Simulation summary

Calculations on Co substituting for Ni in PdNi [R-3m] (25% Co) with DFT (PBEsol) yield an average DOS within approximately ±0.4 eV of the Fermi level of 1.404 states/eV per atom, a DOS spin polarization near EF of -65.05 %, a total spin magnetic moment of the cell of 5.381 μ_B and a largest atomic spin magnetic moment of 1.962 μ_B.
With vdW-DF-cx, we obtain for orthorhombic MoW3Si8 [Immm] an average DOS within approximately ±0.4 eV of the Fermi level of 0.126 states/eV per atom.
With r²SCAN+rVV10, we obtain for P_i (q = 0) in trigonal molybdenum phosphide [P3m1] (36-atom supercell) an average DOS within approximately ±0.4 eV of the Fermi level of 0.378 states/eV per atom.
With r²SCAN+rVV10, we obtain for tetragonal Si5Ge2C [P-42m] an average DOS within approximately ±0.4 eV of the Fermi level of 0.060 states/eV per atom, a modulus of rigidity (Hill average) of 76.96 GPa, a modulus of elasticity (Hill average) of 187.0 GPa, an enthalpy of mixing ΔH_mix from the P-43m end members Si5Ge3 and Si5C3 of 146.5 meV atom⁻¹, a νH of 0.215 and a Vickers hardness predicted by an empirical model of 11.62 GPa.
With LAK, we obtain for La2ScTl9 [P-3m1] an average DOS within approximately ±0.4 eV of the Fermi level of 0.517 states/eV per atom.
With rev-vdW-DF2, we obtain for a neutral N vacancy (site 1 of 2) in Hf4CN3 [Cmmm] (32-atom cell) an average DOS within approximately ±0.4 eV of the Fermi level of 0.260 states/eV per atom.
Calculations on SrAuSi3 [I4mm] (under +0.75% of biaxial strain in the (001) plane (on the ordered crystal's own axes)) with PBE+D3 yield an average DOS within approximately ±0.4 eV of the Fermi level of 0.266 states/eV per atom.
Calculations on D022 titanium trialuminide with DFT (LDA) yield an average DOS within approximately ±0.4 eV of the Fermi level of 0.433 states/eV per atom.
With DFT (PBEsol), we obtain for orthorhombic Ir2MoTaSi2 [Pmc21] an average DOS within approximately ±0.4 eV of the Fermi level of 0.502 states/eV per atom, a DOS spin polarization near EF of 0.84 % and a largest atomic spin magnetic moment of 0.335 μ_B.
With DFT (PBE), we obtain for orthorhombic Nb5Ge3 [Fmmm] an average DOS within approximately ±0.4 eV of the Fermi level of 0.418 states/eV per atom.
Calculations on In_Pt in C15 Pt2Ca [Fd-3m] (sublattice concentration 1/16) with DFT (PBE) yield an average DOS within approximately ±0.4 eV of the Fermi level of 0.551 states/eV per atom.
Calculations on Si_P in orthorhombic Ta2AsP [Imm2] (20% Si doping, -1% biaxial strain in the (001) plane ({001} in the parent tetragonal cell)) with DFT (PBE) yield an average DOS within approximately ±0.4 eV of the Fermi level of 0.261 states/eV per atom.